Calculated properties

## tetragonal Ag2ZnSiTe4 in No. 121, boron-for-silicon substitution, sublattice concentration 1/5
DFT (PBEsol) results
remark: doubtful
substitutional energy: 1.1 eV

## Ca2BiSbO6 in R3, neutral Ca-on-Sb antisite, 40-atom cell, from the pure elements
DFT (r2SCAN) results
remark: doubtful
E_form: 0.2 eV

## cubic AuSnSb in No. 216
SCAN+rVV10 results
mean density of states in a window of roughly ±0.4 eV centred on EF: 0.363 states/eV per atom

## hexagonal Hf4BiAsP2 in No. 187, (11-20)-oriented surface, d_slab = 9.3 Å
DFT (PBEsol) results
mean density of states in a window of roughly ±0.2 eV centred on EF: 0.473 states/eV per atom

## Ni3InAl2, (110) thin film, roughly 8 angstroms thick, using the ordered phase's crystallographic axes, outermost aluminum atoms replaced by silicon
DFT (r2SCAN) results
work function Φ: 4.8 eV

## monoclinic Ge6C in No. 12, phosphorus-for-germanium substitution (site 5 of 6), sublattice concentration 1/24
GFN1-xTB (tight binding) results
mean density of states in a window of roughly ±0.4 eV centred on EF: 0.185 states/eV per atom

## hexagonal Ti6VSb2 in No. 189, tin-for-antimony substitution, sublattice concentration 1/6
r2SCAN+rVV10 results
mean density of states in a window of roughly ±0.4 eV centred on EF: 0.951 states/eV per atom

## NbMo3Se4Te4 in P3m1, Cr substituting for Mo (next to 6 Se), 1 in 9
r2SCAN+rVV10 results
largest atomic spin magnetic moment: 2.354 Bohr magnetons